Computed values

[ωB97X-D3(BJ)] gaseous Al(EtCp)Me⁺, singlet, cation of: (ethylcyclopentadienyl)(methyl)aluminium: Hirshfeld atomic charge of Al = 0.63 e, q_Hirshfeld(EtCp) = 0.39 e, Hirshfeld charge of the methyl ligand = -0.03 e
[ωB97X-D3(BJ)] gaseous AlMe2(NMe2)⁻, doublet, anion of: (dimethylamido)dimethylaluminium (remark: the ion is at best metastable): Hirshfeld atomic charge of Al = 0.08 e, Hirshfeld partial charge on each Me ligand = -0.34 e, Hirshfeld charge of the dimethylamido group = -0.40 e, Hirshfeld spin population on the Al atom = 0.72, spin population (Hirshfeld) of each Me ligand = 0.09, Hirshfeld spin pop. on NMe2 = 0.10
[ωB97X-D3(BJ)] gaseous Al(MeCp)Me2⁻, doublet, rearranged, anion of: dimethyl(methylcyclopentadienyl)aluminium (remark: the ion is at best metastable): Hirshfeld atomic charge of Al = 0.18 e, Hirshfeld spin population on the Al atom = 0.68
[ωB97X-D3(BJ)] gaseous AlMe2(tBu), name: (tert-butyl)dimethylaluminium: Hirshfeld atomic charge of Al = 0.57 e, Hirshfeld partial charge on each Me ligand = -0.19 e, Hirshfeld (stockholder) charge of the tertiary butyl group = -0.18 e
[ωB97X-D3(BJ)] gaseous AlI⁻, doublet, anion of: aluminium monoiodide: Hirshfeld atomic charge of Al = -0.51 e, Hirshfeld atomic charge of I = -0.49 e, Hirshfeld spin population on the Al atom = 0.91, Hirshfeld spin population on the I atom = 0.09
[ωB97X-D3(BJ)] gaseous AlMe3⁺, doublet, cation of: trimethylaluminium (TMA): Hirshfeld atomic charge of Al = 0.76 e, Hirshfeld charge q of the least positively charged methyl ligand = -0.03 e, most positive methyl ligand charge (Hirshfeld) = 0.30 e, Hirshfeld spin population on the Al atom = 0.13, minimum Hirshfeld spin population on a single methyl ligand = 0.06, max Hirshfeld ρ_spin on one CH₃ ligand = 0.74
[ωB97X-D3(BJ)] gaseous Al(vinyl)Cl⁺, singlet, cation of: chloro(vinyl)aluminium: Hirshfeld atomic charge of Al = 0.93 e, vinyl ligand charge (Hirshfeld) = 0.10 e, Hirshfeld atomic charge of Cl = -0.03 e
[ωB97X-D3(BJ)] gaseous AlMe(vinyl), name: methyl(vinyl)aluminium: Hirshfeld atomic charge of Al = 0.39 e, Hirshfeld charge of the methyl ligand = -0.19 e, vinyl ligand charge (Hirshfeld) = -0.20 e, Hirshfeld spin population on the Al atom = 0.79, Hirshfeld spin population of the methyl group = 0.11, Hirshfeld ρ_spin(vinyl) = 0.10
[ωB97X-D3(BJ)] gaseous AlH3(OH2)⁻, doublet, in loosely held pieces, anion of: aquatrihydridoaluminium (remark: the ion is at best metastable): Hirshfeld atomic charge of Al = -0.18 e, Hirshfeld spin population on the Al atom = 0.85
[ωB97X-D3(BJ)] gaseous AlH2(SiMe3)⁻, doublet, anion of: dihydrido(trimethylsilyl)aluminium: Hirshfeld atomic charge of Al = -0.14 e, net Hirshfeld charge on each monatomic H ligand of the central Al = -0.23 e, Hirshfeld charge on the trimethylsilyl ligand = -0.39 e, Hirshfeld spin population on the Al atom = 0.77, Hirshfeld spin density on each terminal H of the central Al atom = 0.04, Hirshfeld spin population on the trimethylsilyl ligand = 0.16
[ωB97X-D3(BJ)] gaseous AlMe(NH3), name: ammine(methyl)aluminium: Hirshfeld atomic charge of Al = 0.05 e, Hirshfeld charge of the methyl ligand = -0.29 e, Hirshfeld charge of the ammine ligand = 0.24 e
[ωB97X-D3(BJ)] gaseous AlH(PH3)⁺, doublet, cation of: hydrido(phosphine)aluminium: Hirshfeld atomic charge of Al = 0.60 e, charge from Hirshfeld population analysis on the lone H bound to the central Al = -0.09 e, q_Hirshfeld(PH3) = 0.49 e, Hirshfeld spin population on the Al atom = 0.78, Hirshfeld spin on the terminal H bound directly to the central Al = 0.11, spin population on the PH3 fragment from Hirshfeld analysis = 0.11
[ωB97X-D3(BJ)] gaseous AlMe2(nBu)⁻, doublet, anion of: butyldimethylaluminium (remark: the ion is at best metastable): Hirshfeld atomic charge of Al = 0.08 e, Hirshfeld partial charge on each Me ligand = -0.35 e, Hirshfeld charge on the butyl ligand = -0.38 e, Hirshfeld spin population on the Al atom = 0.74, spin population (Hirshfeld) of each Me ligand = 0.08, Hirshfeld spin population on the butyl ligand = 0.10
[ωB97X-D3(BJ)] gaseous AlF2Br⁻, doublet, anion of: bromodifluoroaluminium: Hirshfeld atomic charge of Al = 0.15 e, Hirshfeld (stockholder) charge of each F atom = -0.38 e, Hirshfeld atomic charge of Br = -0.39 e, Hirshfeld spin population on the Al atom = 0.81, Hirshfeld spin population on each F atom = 0.05, Hirshfeld spin population on the Br atom = 0.10
[ωB97X-D3(BJ)] gaseous AlHMe2⁻, doublet, anion of: hydridodimethylaluminium (DMAH) (remark: the ion is at best metastable): Hirshfeld atomic charge of Al = -0.03 e, charge from Hirshfeld population analysis on the lone H bound to the central Al = -0.24 e, Hirshfeld partial charge on each Me ligand = -0.36 e, Hirshfeld spin population on the Al atom = 0.79, Hirshfeld spin on the terminal H bound directly to the central Al = 0.04, spin population (Hirshfeld) of each Me ligand = 0.08
[ωB97X-D3(BJ)] gaseous AlCl2(OH)⁺, doublet, cation of: dichloro(hydroxo)aluminium: Hirshfeld atomic charge of Al = 0.82 e, Hirshfeld (stockholder) charge of each Cl atom = 0.16 e, OH group charge (Hirshfeld) = -0.12 e, Hirshfeld spin population on the Al atom = 0.01, Hirshfeld spin population on each Cl atom = 0.50, Hirshfeld ρ_s(OH ligand) = 0.00
[ωB97X-D3(BJ)] gaseous AlCl3(NMe3), name: trichloro(trimethylamine)aluminium: Hirshfeld atomic charge of Al = 0.38 e, Hirshfeld (stockholder) charge of each Cl atom = -0.24 e, Hirshfeld charge on the trimethylamine ligand = 0.35 e
[ωB97X-D3(BJ)] gaseous AlMe(SiH3)⁻, singlet, anion of: methyl(silyl)aluminium: Hirshfeld atomic charge of Al = -0.20 e, Hirshfeld charge of the methyl ligand = -0.36 e, silyl Hirshfeld charge = -0.44 e
[ωB97X-D3(BJ)] gaseous AlOCl⁺, doublet, cation of: chlorooxoaluminium: Hirshfeld atomic charge of Al = 1.10 e, Hirshfeld atomic charge of O = -0.14 e, Hirshfeld atomic charge of Cl = 0.03 e, Hirshfeld spin population on the Al atom = 0.07, Hirshfeld spin population on the O atom = 0.93, Hirshfeld spin population on the Cl atom = 0.00
[ωB97X-D3(BJ)] gaseous AlMe(NH3)⁺, doublet, cation of: ammine(methyl)aluminium: Hirshfeld atomic charge of Al = 0.63 e, Hirshfeld charge of the methyl ligand = -0.06 e, Hirshfeld charge of the ammine ligand = 0.42 e, Hirshfeld spin population on the Al atom = 0.77, Hirshfeld spin population of the methyl group = 0.16, spin population on the ammine ligand from Hirshfeld analysis = 0.07
[ωB97X-D3(BJ)] gaseous AlMe2(OCH2CF3)⁻, doublet, anion of: dimethyl(2,2,2-trifluoroethoxo)aluminium: Hirshfeld atomic charge of Al = 0.14 e, Hirshfeld charge q of the least positively charged methyl ligand = -0.34 e, most positive methyl ligand charge (Hirshfeld) = -0.33 e, Hirshfeld charge on the 2,2,2-trifluoroethoxo ligand = -0.47 e, Hirshfeld spin population on the Al atom = 0.74, spin population (Hirshfeld) of each Me ligand = 0.09
[ωB97X-D3(BJ)] gaseous AlCl(NMe3), name: chloro(trimethylamine)aluminium: Hirshfeld atomic charge of Al = 0.07 e, Hirshfeld atomic charge of Cl = -0.31 e, Hirshfeld charge on the trimethylamine ligand = 0.24 e
[ωB97X-D3(BJ)] gaseous AlMe(NHMe)⁻, singlet, anion of: methyl(methylamido)aluminium: Hirshfeld atomic charge of Al = -0.20 e, Hirshfeld charge of the methyl ligand = -0.40 e, Hirshfeld charge on the methylamido ligand = -0.40 e
[ωB97X-D3(BJ)] gaseous AlH(OSiH3)⁻, singlet, anion of: hydrido(siloxo)aluminium: Hirshfeld atomic charge of Al = -0.20 e, charge from Hirshfeld population analysis on the lone H bound to the central Al = -0.26 e, Hirshfeld charge on the siloxo ligand = -0.55 e
[ωB97X-D3(BJ)] gaseous Al(OiPr)3⁺, doublet, cation of: triisopropoxoaluminium: Hirshfeld atomic charge of Al = 0.73 e, least positive Hirshfeld charge on one isopropoxo ligand = -0.11 e, most positive Hirshfeld charge on one isopropoxo ligand = 0.48 e, Hirshfeld spin population on the Al atom = 0.02, lowest Hirshfeld spin population on one isopropoxo ligand = 0.01, highest Hirshfeld spin population on one isopropoxo ligand = 0.95
[ωB97X-D3(BJ)] gaseous Al(MeCp), name: (methylcyclopentadienyl)aluminium: Hirshfeld atomic charge of Al = 0.07 e, Hirshfeld charge of the methylcyclopentadienyl group = -0.07 e
[ωB97X-D3(BJ)] gaseous Al(CF3), name: (trifluoromethyl)aluminium: Hirshfeld atomic charge of Al = 0.33 e, Hirshfeld charge on the CF₃ group = -0.33 e
[ωB97X-D3(BJ)] gaseous Al(acac), name: (acetylacetonato)aluminium: Hirshfeld atomic charge of Al = 0.11 e, total Hirshfeld charge of the acac fragment = -0.11 e
[ωB97X-D3(BJ)] gaseous AlMe2(PH3)⁻, singlet, anion of: dimethyl(phosphine)aluminium: Hirshfeld atomic charge of Al = -0.19 e, Hirshfeld partial charge on each Me ligand = -0.38 e, q_Hirshfeld(PH3) = -0.05 e
[ωB97X-D3(BJ)] gaseous AlH2I⁻, doublet, anion of: dihydridoiodoaluminium: Hirshfeld atomic charge of Al = -0.11 e, Hirshfeld (stockholder) charge of each H atom = -0.23 e, Hirshfeld atomic charge of I = -0.43 e, Hirshfeld spin population on the Al atom = 0.80, Hirshfeld spin population on each H atom = 0.06, Hirshfeld spin population on the I atom = 0.09
[ωB97X-D3(BJ)] gaseous AlMe2(vinyl)⁺, doublet, cation of: dimethyl(vinyl)aluminium: Hirshfeld atomic charge of Al = 0.70 e, Hirshfeld charge q of the least positively charged methyl ligand = -0.07 e, most positive methyl ligand charge (Hirshfeld) = -0.06 e, vinyl ligand charge (Hirshfeld) = 0.43 e, Hirshfeld spin population on the Al atom = 0.09, minimum Hirshfeld spin population on a single methyl ligand = 0.01
[ωB97X-D3(BJ)] gaseous Al(CF3)2, name: bis(trifluoromethyl)aluminium: Hirshfeld atomic charge of Al = 0.48 e, Hirshfeld charge on each trifluoromethyl ligand = -0.24 e, Hirshfeld spin population on the Al atom = 0.78, Hirshfeld spin population on each trifluoromethyl ligand = 0.11